[r2SCAN on r2SCAN+rVV10 geometries] HfS2 (P-3m1) with V on 11.1% of the Hf sites (1.7×10²¹ cm⁻³), bulk layered crystal, periodic array of neutral dopants, at the undoped r2SCAN+rVV10 lattice, no spin-orbit coupling (remark: not checked against measurements; the valence band edge is ill-defined): calculated average energy of the lowest majority-spin V d gap state above the VB edge = 0.10 eV, calculated bottom of the lowest majority-spin V d level in the gap (above the valence band edge) = -0.08 eV, calculated maximum energy of the lowest majority-spin V d band in the gap relative to the valence band maximum = 0.25 eV, filling of the lowest spin-majority V d state in the bandgap = 51 %, share on V of the lowest majority-spin V d level in the gap = 68 %